Q: What does r2SCAN+rVV10 give for the reaction AlMe3 → C3H8Al* + H* (by C-H scission; AlMe3 = trimethylaluminium) at a full inhibitor layer of acetic acid (bound by AcOH → C2H3O2* + ½ H2; 7.6 per nm²), less one molecule per cell, on bare Ru(0001) (1.57 nm² cell) (remark: an unconfirmed saddle; the inhibitors move aside, over an unknown barrier)?
A: The C–H distance between the reacting atoms in the transition state is 1.60 angstrom, the H–Ru distance between the reacting atoms in the transition state is 1.64 angstrom and the C–Ru distance between the reacting atoms in the transition state is 2.28 angstrom.